First-principles data

crystal, case, theory, remark, result
"alpha-cristobalite SiO₂ (101) surface, single silanol coverage 4.9 /nm²", "reaction O-H* + SiMe(OMe)3 → O-SiMe(OMe)2* + MeOH (first ligand exchange), 1.63 nm² surface cell", r²SCAN+rVV10, not checked against measurements, "pre-reaction adsorption energy, negative when bound -1.08 eV; overall reaction energy, from separated reactants to separated products -0.72 eV; best-site reaction energy including product desorption, from separated reactants to separated products (best of the sites found) -0.82 eV; reaction energy excluding product desorption (separated reactants to adsorbed products) -1.08 eV; ΔE_des of the gaseous product 0.36 eV"
"Cl-covered Si(001)-2×1, strained by +1.5% in its plane", "reaction SiCl2(g) + Cl* → SiCl3* (insertion in a surface bond) at a surface Si atom, 2.44 nm² cell", rev-vdW-DF2//r²SCAN+rVV10, not checked against measurements, "pre-reaction adsorption energy, negative when bound -0.25 eV; reaction energy with the separated reactants as the zero of energy, to the product -1.40 eV"
dimerized Si₀.₅Ge₀.₅(100)-(2×1) with all dimer atoms singly capped by hydrogen, "etch step (*Ge)(*GeH)(*Si)SiF + HF(g) → (*GeH)(*Si)SiF2 + *GeH (HF breaking the Si-Ge back bond), Si site, nearest neighbors before the step: F 1.61 Å, Si 2.36 Å, Ge 2.39 Å, Ge 2.46 Å, bond broken: 2.39 Å, cell area: 1.22 nm²", r²SCAN+rVV10, not checked against measurements; one random arrangement of the alloy, initial-state adsorption energy E_ad (negative for binding) -0.39 eV; product energy minus the sum of the isolated reactant energies -0.71 eV